Within B2GP-PLYP-D3(BJ)//ωB97X-D3(BJ), the gas-phase dissociative electron attachment e⁻ + B(allyl)Cl2 → BCl2⁻ + allyl (remark: not checked against measurements) is found to have a 0 K thermochemical threshold energy of 2.55 eV. the gas-phase dissociative ionization e⁻ + SnMe2(OH) → SnMe(OH) + CH3⁺ + 2 e⁻ was studied in B2GP-PLYP-D3(BJ)//ωB97X-D3(BJ) (remark: not checked against measurements), where its 0 K thermochemical threshold energy equals 10.94 eV. the gas-phase dissociative ionization e⁻ + Mo(NtBu)(NH2)2 → Mo(NtBu)(NH2)⁺ + NH2 + 2 e⁻ was studied in PBE0-D3(BJ)//ωB97X-D3(BJ) (remark: not checked against measurements; a ground state's spin is unsure), where its 0 K thermochemical threshold energy equals 9.73 eV. Within ωB97M-V//ωB97X-D3(BJ), the In⁻ + SiH3O channel in DEA to In(OSiH3) in the gas phase (remark: not checked against measurements; an atom's spin-orbit lowering may be too small) is found to have a 0 K thermochemical threshold energy of 4.14 eV. Within ωB97M-V//ωB97X-D3(BJ), the gas-phase dissociative electron attachment e⁻ + AlCl2(NEtMe) → AlCl(NEtMe) + Cl⁻ (remark: not checked against measurements) is found to have a 0 K thermochemical threshold energy of 1.62 eV. Within PBE0-D3(BJ)//ωB97X-D3(BJ), the gas-phase ion-pair formation e⁻ + InMe3(NHMe2) → InMe2(NHMe2)⁺ + CH3⁻ + e⁻ (remark: not checked against measurements) is found to have a 0 K thermochemical threshold energy of 7.72 eV. Within B2GP-PLYP-D3(BJ)//ωB97X-D3(BJ), the process e⁻ + SiCl2(SH) → SiCl2 + SH⁻ (dissociative attachment, gas phase) (remark: not checked against measurements) is found to have a 0 K thermochemical threshold energy of -0.15 eV. Within B2GP-PLYP-D3(BJ)//ωB97X-D3(BJ), the gas-phase dissociative electron attachment e⁻ + InCl(NH3) → In(NH3) + Cl⁻ (remark: not checked against measurements) is found to have a 0 K thermochemical threshold energy of 1.05 eV. Within PBE0-D3(BJ)//ωB97X-D3(BJ), the dissociation of an isolated GaBr3 molecule into GaBr2 and Br⁻ upon capture of a free electron (remark: not checked against measurements) is found to have a 0 K thermochemical threshold energy of 0.18 eV. the gas-phase ion-pair formation e⁻ + SnH2(OMe)2 → SnH(OMe)2⁺ + H⁻ + e⁻ was studied in r2SCAN-D4//ωB97X-D3(BJ) (remark: not checked against measurements), where its 0 K thermochemical threshold energy equals 9.65 eV. Within ωB97M-V//ωB97X-D3(BJ), the gas-phase EI fragmentation pathway WF2(NH2) + e⁻ → WF(NH2) + F⁺ + 2e⁻ (remark: not checked against measurements; a ground state's spin is unsure) is found to have a 0 K thermochemical threshold energy of 23.12 eV. Within PBE0-D3(BJ)//ωB97X-D3(BJ), the gas-phase ion-pair formation e⁻ + SnH3Me → SnH2Me⁺ + H⁻ + e⁻ (remark: not checked against measurements) is found to have a 0 K thermochemical threshold energy of 9.64 eV. the gas-phase dissociative electron attachment e⁻ + HfF4(NHMe2) → HfF3(NHMe2) + F⁻ was studied in B2GP-PLYP-D3(BJ)//ωB97X-D3(BJ) (remark: not checked against measurements), where its 0 K thermochemical threshold energy equals 3.69 eV. the gas-phase dissociative electron attachment e⁻ + AsH2Ph → AsH2⁻ + Ph was studied in CCSD(T)//ωB97X-D3(BJ) (remark: not checked against measurements), where its 0 K thermochemical threshold energy equals 1.89 eV. the gas-phase electron–TaF5(AsH3) collision process yielding the TaF4(AsH3)⁺ fragment ion, a neutral F atom and 2 free electrons was studied in ωB97M-V//ωB97X-D3(BJ) (remark: not checked against measurements), where its 0 K thermochemical threshold energy equals 12.82 eV. Within CCSD(T)//ωB97X-D3(BJ), the dissociation of an isolated VOBr molecule into VO and Br⁻ upon capture of a free electron (remark: not checked against measurements; some of this molecule's thresholds have a large triples correction) is found to have a 0 K thermochemical threshold energy of 0.58 eV. Within ωB97M-V//ωB97X-D3(BJ), the gas-phase dissociative ionization e⁻ + Al(vinyl)3 → Al(vinyl)2 + C2H3⁺ + 2 e⁻ (remark: not checked against measurements) is found to have a 0 K thermochemical threshold energy of 12.50 eV. electron-impact polar dissociation of Au(PH3) gas to Au⁻ + PH3⁺ was studied in B2GP-PLYP-D3(BJ)//ωB97X-D3(BJ) (remark: not checked against measurements), where its 0 K thermochemical threshold energy equals 8.46 eV. Within r2SCAN-D4//ωB97X-D3(BJ), the gas-phase dissociative electron attachment e⁻ + HfEt(NMe2)3 → Hf(NMe2)3⁻ + C2H5 (remark: not checked against measurements) is found to have a 0 K thermochemical threshold energy of 2.86 eV. Within CCSD(T)//ωB97X-D3(BJ), the gas-phase dissociative electron attachment e⁻ + MoOBr → MoBr + O⁻ (remark: not checked against measurements; some of this molecule's thresholds have a large triples correction) is found to have a 0 K thermochemical threshold energy of 4.91 eV. Within r2SCAN-D4//ωB97X-D3(BJ), the dissociation of an isolated SiFClI2 molecule into SiClI2 and F⁻ upon capture of a free electron (remark: not checked against measurements) is found to have a 0 K thermochemical threshold energy of 2.84 eV. Within CCSD(T)//ωB97X-D3(BJ), the gas-phase dissociative electron attachment e⁻ + nOctSH → CH2CH2CH2CH2CH2CH2SH⁻ (rearranged) + C2H5 (parent molecule: 1-octanethiol) (remark: not checked against measurements) is found to have a 0 K thermochemical threshold energy of 1.15 eV. the gas-phase dissociative electron attachment e⁻ + PdF3 → PdF2 + F⁻ was studied in PBE0-D3(BJ)//ωB97X-D3(BJ) (remark: not checked against measurements; a ground state's spin is unsure), where its 0 K thermochemical threshold energy equals -1.37 eV. the gas-phase ion-pair formation e⁻ + BF3(NHMe2) → BF2(NHMe2)⁺ + F⁻ + e⁻ was studied in PBE0-D3(BJ)//ωB97X-D3(BJ) (remark: not checked against measurements), where its 0 K thermochemical threshold energy equals 8.94 eV. Within B2GP-PLYP-D3(BJ)//ωB97X-D3(BJ), the gas-phase dissociative electron attachment e⁻ + Sn(NEtMe)4 → Sn(NEtMe)3⁻ + NEtMe (remark: not checked against measurements) is found to have a 0 K thermochemical threshold energy of 0.16 eV. the gas-phase DEA reaction CHClI + e⁻ → CHI⁻ + Cl was studied in B2GP-PLYP-D3(BJ)//ωB97X-D3(BJ) (remark: not checked against measurements), where its 0 K thermochemical threshold energy equals 2.01 eV. the gas-phase dissociative ionization e⁻ + RuO2H2 → Ru(O)H2 + O⁺ + 2 e⁻ was studied in r2SCAN-D4//ωB97X-D3(BJ) (remark: not checked against measurements), where its 0 K thermochemical threshold energy equals 19.31 eV. Within CCSD(T)//ωB97X-D3(BJ), the gas-phase DEA channel SiCl(OH)2 + e⁻ → SiCl(OH)⁻ + OH (remark: not checked against measurements) is found to have a 0 K thermochemical threshold energy of 3.02 eV. Within B2GP-PLYP-D3(BJ)//ωB97X-D3(BJ), the gas-phase dissociative electron attachment e⁻ + Si(NMe2)3(OH) → Si(NMe2)2(OH)⁻ + NMe2 (remark: not checked against measurements) is found to have a 0 K thermochemical threshold energy of 3.25 eV. Within CCSD(T)//ωB97X-D3(BJ), the dissociation of an isolated MoOF3 molecule into MoF3 and O⁻ upon capture of a free electron (remark: not checked against measurements; some of this molecule's thresholds have a large triples correction) is found to have a 0 K thermochemical threshold energy of 4.67 eV. Within CCSD(T)//ωB97X-D3(BJ), the gas-phase DEA reaction HfF2(OH)2 + e⁻ → HfF(OH)2⁻ + F (remark: not checked against measurements) is found to have a 0 K thermochemical threshold energy of 6.17 eV. the gas-phase dissociative ionization e⁻ + CuCl(vtms) → Cu(vtms)⁺ (rearranged) + Cl + 2 e⁻ (vtms: vinyltrimethylsilane) was studied in B2GP-PLYP-D3(BJ)//ωB97X-D3(BJ) (remark: not checked against measurements), where its 0 K thermochemical threshold energy equals 10.59 eV.